Computed values

Rb2TaSCl5 (I4mm, no. 107) / HSE06 / theoretical smallest direct gap 3.383 eV